Simulation summary

We ran r²SCAN on Ir Σ3(112) GB + Cl (interstitial, site 1) and found that its grain boundary excess volume is 1.60 Å and its specific GB resistivity γ is 0.962 fΩ m².
When P hopping along Si³⁺-NH(for O)-Si³⁺ at a Si(110)/SiO2 interface, model G (across 4: Si-O-Si 125°) is calculated with PET-MAD (a learned potential, repeats: 2x2x1), the formation energy with respect to the atom in crystalline silicon is 4.68 eV.
When the O/Zn(0001) system at an applied strain of +2% is calculated with r²SCAN (our DFT code, four layers), the E_ads(O) at 1/4 ML is -2.10 eV and the differential adsorption energy of oxygen on going from 1/4 to 1/2 monolayer is -1.75 eV.
When a Σ9(221) grain boundary in Cu with C in hole 3 is calculated with HSE06 (VASP, on a learned potential's structure, coarse mesh), the average segregation energy per defect is -0.31 eV.
When O/Pt(111) after exposure to 1000 L of O2 at 450 K is calculated with the mean of r²SCAN and BEEF-vdW (remark: a saddle wasn't confirmed), the ΔE_ads for the last O atoms to adsorb is -1.08 eV and the average O adsorption energy is -1.07 eV.
When oxygen on a monolayer of Co on Ni on Co(0001) at +2% strain is calculated with RPA (GPAW), the E_ads(O) at 1/4 ML is -2.21 eV and the differential adsorption energy of oxygen on going from 1/4 to 1/2 monolayer is -1.69 eV.
When oxygen diffusion via Si⁰–Si²⁺–O at the +2.0% strained Si(001)/SiO2 interface (model B, entry 35, d(Si–Si) = 2.42 Å, ∠Si–O–Si = 145°) is calculated with HSE06 (VASP, on relaxed structures, cutoff ev: 600, fock grid: Normal, mesh: 4), the hop reaction energy (EFS − EIS) is 5.97 eV.
We ran a tunnelling model on HSE06 + SOC on an amorphous Ti0.50(Si,Ge)0.50 contact to Si0.5Ge0.5 with As replacing Ge at film site 3 (neighbors: 1 Ti + 3 Si, sample 7) and found that its log₁₀[ρc/(Ω cm²)] is -8.92.
When Ge migration along the O–C–O path (C replacing Si⁴⁺) at the Si(001)/SiO2 interface under +4.0% strain (model A, around site 10, Si–O–Si angles of 134° and 118°) is calculated with HSE, the migration energy is 0.47 eV.
When a Σ9(221) CSL boundary in Cu with O inserted interstitially at site 1 is calculated with LDA (CP2K, on a learned potential's structure, grid ry: 600, mesh ang: 28, transmission mesh ang: 130), the specific GB resistivity γ is 0.796 fΩ m².
We ran HSE06 (VASP, on a learned potential's structure, hybrid on mesh: True, mesh: 2) on the Si⁰–Si²⁺–O pathway for silicon migration (entry 7, Si–Si distance of 2.40 Å and Si–O–Si angle of 136°) in model A of the interface between (001) silicon and SiO2 and found that its formation energy with respect to the atom in crystalline silicon is 3.31 eV.
When the selenium impurity occupying silicon site 6 in plane 4, surrounded by 4 Si, at an amorphous Ti0.50Si0.50 contact on silicon (wide sample 8) is calculated with r²SCAN, the volume increase due to the dopant is 5.85 Å^3, the residual energy following removal of the dopant impurity is 0.00071 eV and the absolute residual volume change after dopant removal is 0.087 Å^3.
When B for Si in plane 2 (site 2, with 1 Ti and 4 Si as neighbours) at a contact of amorphous Ti0.50Si0.50 on Si, sample 26 is calculated with HSE06 + SOC, the dopant segregation energy referenced to the bulk is -1.09 eV and the change in electron Schottky barrier height is 0.150 eV.
When the Al-doped a-Ti0.50Si0.50/Si contact (sample 14, dopant on Si site 1 in plane 4, with 4 Si neighbors) is calculated with HSE06 + SOC, the dopant segregation energy referenced to the bulk is -0.92 eV and the change in electron Schottky barrier height is 0.618 eV.
When the (20-21) ruthenium grain boundary containing a substitutional carbon impurity at its spacious site is calculated with r²SCAN (our DFT code, on a learned potential's structure, mesh ang: 28, transmission mesh ang: 130), the specific GB resistivity γ is 0.813 fΩ m².
When As substituting for Ge in plane 3 of the Si0.5Ge0.5/amorphous Ni0.50(Si,Ge)0.50 interface (site 4, coordinated by 4 Si, sample 2) is calculated with r²SCAN (VASP, unrelaxed), the dopant segregation energy referenced to the bulk is -0.47 eV and the change in electron Schottky barrier height is -0.692 eV.